Computed values

[RPBE//rev-vdW-DF2] HCHO adsorbed on the Al/Ru termination of RuAl(110) (remark: the same calculation in rev-vdW-DF2 missed its lab check): adsorption energy, with more negative values meaning stronger binding = -0.90 eV, formation energy w.r.t. CH4(g) + H2O(g) + H2(g) = 1.47 eV
[r²SCAN+rVV10//rev-vdW-DF2] adsorbed ScI3 on Al3Sc(111) (mixed Al/Sc termination, H precoverage 10.3 nm⁻²), 1.16 nm² surface supercell (remark: the same calculation in rev-vdW-DF2 missed its lab check on clean surfaces): adsorption energy, with more negative values meaning stronger binding = -2.88 eV, adsorption energy relative to that on the clean surface (positive = destabilized) = 0.83 eV
[rev-vdW-DF2] NH3 adsorbed on Ir(111) precovered with 7.8 CO per nm², 1.03 nm² cell (remark: this method missed its lab check on clean surfaces): adsorption energy, with more negative values meaning stronger binding = -0.91 eV, adsorption energy relative to that on the clean surface (positive = destabilized) = 0.39 eV
[optB88-vdW//rev-vdW-DF2] Al(CH3)3 on Al/Ni-terminated NiAl(110) with 1.2 iPr-dad nm⁻² preadsorbed, 1.64 nm² cell, iPr-dad: 1,4-diisopropyl-1,4-diazabutadiene (remark: the same calculation in rev-vdW-DF2 missed its lab check on clean surfaces): adsorption energy, with more negative values meaning stronger binding = -1.17 eV
[rev-vdW-DF2//r²SCAN+rVV10] H2O2 adsorbate on a fluorinated anatase TiO2(101) slab with 5.2 nm⁻² terminal F and 5.2 nm⁻² bridging F, undissociated, 0.86 molecules/nm² (remark: not checked against measurements): E_ad (negative values indicate attraction to the surface) = -0.29 eV
[rev-vdW-DF2//r²SCAN+rVV10] EtSH adsorbed on α-quartz SiO2(10-10) with 7.6 vicinal silanols per nm², undissociated, 0.76 molecules/nm² (remark: the same calculation in r2SCAN+rVV10 missed its lab check): E_ad (negative values indicate attraction to the surface) = -0.46 eV
[rev-vdW-DF2] CH3CH2I adsorbed on Ru(0001) precovered with 1.9 (MeCp) per nm², 1.59 nm² cell (remark: this method missed its lab check on clean surfaces): adsorption energy, with more negative values meaning stronger binding = -1.20 eV
[RPBE//rev-vdW-DF2] NiCp(NO) adsorbed on Si-terminated NiSi2(111) precovered with 2.6 N(CH3)2 per nm², 1.15 nm² surface supercell (remark: the same calculation in rev-vdW-DF2 missed its lab check on clean surfaces): adsorption energy, with more negative values meaning stronger binding = 0.64 eV, adsorption energy relative to that on the clean surface (positive = destabilized) = 0.84 eV
[r²SCAN+rVV10] SiMe3(NMe2) adsorbed on fluorinated α-Al2O3(0001), with 5.1 terminal F and 5.1 bridging F per nm², undissociated, 0.73 molecules/nm² (remark: not checked against measurements; a bond of the surface opens): E_ad (negative values indicate attraction to the surface) = -1.66 eV
[RPBE//rev-vdW-DF2] Rh(acac)3 adsorbed on Rh(211) precovered with 4.5 Si per nm², 1.78 nm² cell, acac: acetylacetonate (remark: the same calculation in rev-vdW-DF2 missed its lab check on clean surfaces): adsorption energy, with more negative values meaning stronger binding = 0.94 eV, adsorption energy relative to that on the clean surface (positive = destabilized) = 0.91 eV
[r²SCAN+rVV10] acetylacetone (enol) adsorbed on fluorinated wurtzite ZnO(0001), with 5.6 bridging F per nm², undissociated, 0.92 molecules/nm² (remark: not checked against measurements; the slab has an unscreened polarization field; a bond of the surface opens): E_ad (negative values indicate attraction to the surface) = -1.82 eV
[vdW-DF2] MgCp2 adsorbed on W(110), with half a layer of O in threefold hollows (2×1), undissociated, 0.88 molecules/nm² (remark: not checked against measurements; partly dissociated, with a bond stretched by over 18%): E_ad (negative values indicate attraction to the surface) = -0.99 eV
[optB88-vdW//rev-vdW-DF2] MoH2(EtCp)2 adsorbed on Mo(110) precovered with 9.1 CO per nm², 1.75 nm² surface supercell (remark: the same calculation in rev-vdW-DF2 missed its lab check on clean surfaces; an adsorbate's ring lies on the surface, and has nearly left its metal; an adsorbed state may be short-lived): adsorption energy, with more negative values meaning stronger binding = -2.92 eV
[rev-vdW-DF2] SiCl4 at the Si-terminated (111) surface of CoSi2 precovered by 0.7 iPr-dad per nm², 1.49 nm² cell, iPr-dad: 1,4-diisopropyl-1,4-diazabutadiene (remark: this method missed its lab check on clean surfaces): adsorption energy, with more negative values meaning stronger binding = -0.52 eV
[r²SCAN+rVV10] NO on β-Ga2O3(010) with a fluorinated surface of 2.9 terminal and 8.7 bridging F per nm², undissociated, 0.73 molecules/nm² (remark: not checked against measurements; the surface is metastable, as it has a lower form): E_ad (negative values indicate attraction to the surface) = -0.75 eV
[r²SCAN+rVV10//rev-vdW-DF2] Ti(N(CH3)2)4 adsorbed on Si-terminated C54-TiSi2(111) precovered with 7.7 CH3 per nm², 1.82 nm² cell (remark: the same calculation in rev-vdW-DF2 missed its lab check on clean surfaces; the surface itself rearranges): adsorption energy, with more negative values meaning stronger binding = -0.62 eV
[r²SCAN+rVV10] InMe3 adsorbed on GaN(10-10), with one NH2 on each top Ga and one H on each top N, undissociated, 1.01 molecules/nm² (remark: not checked against measurements): E_ad (negative values indicate attraction to the surface) = -1.15 eV
[RPBE//rev-vdW-DF2] SiH2I2 adsorbed on (112)-oriented, Si-terminated tetragonal WSi2 after prior adsorption of 18.5 W atoms/nm², 1.24 nm² surface supercell (remark: the same calculation in rev-vdW-DF2 missed its lab check on clean surfaces; an adsorbed state may be short-lived; it may split as it lands; the layer is metastable): adsorption energy, with more negative values meaning stronger binding = -1.18 eV
[optB88-vdW//rev-vdW-DF2] CH4 on η2-CuAl(001), Al/Cu termination, axes chosen so that b < c < a (remark: the same calculation in rev-vdW-DF2 missed its lab check): adsorption energy, with more negative values meaning stronger binding = -0.17 eV
[vdW-DF2] RuCp2 on bare Re(0001), undissociated, 0.95 molecules/nm² (remark: the same calculation in r2SCAN+rVV10 missed its lab check; partly dissociated, with a bond stretched by over 18%; at best metastable, as a reacted form is lower in r2SCAN+rVV10): E_ad (negative values indicate attraction to the surface) = -0.88 eV
[rev-vdW-DF2] SiH3N(CH3)2* on NbSi2(10-12) (Si-terminated) with 5.2 I per nm² pre-adsorbed, 1.53 nm² surface supercell (remark: this method missed its lab check on clean surfaces; an adsorbed state may be short-lived): adsorption energy, with more negative values meaning stronger binding = -0.75 eV
[HSE06-D3//r²SCAN+rVV10] pyridine adsorbed on bare 4H-SiC(11-20), undissociated, 0.93 molecules/nm² (remark: the same calculation in r2SCAN+rVV10 missed its lab check): E_ad (negative values indicate attraction to the surface) = -4.01 eV
[RPBE-D3//r²SCAN+rVV10] SiMe3Cl adsorbed on Ge(111), with one H on each top Ge atom, undissociated, 0.80 molecules/nm² (remark: not checked against measurements): E_ad (negative values indicate attraction to the surface) = -0.30 eV
[rev-vdW-DF2] CO2 adsorbed on θ-TaN(0001), with a full layer of NH in the places of the next N, coverage 1.12 per nm², intact (remark: not checked against measurements; an idealized termination): E_ad (negative values indicate attraction to the surface) = -0.15 eV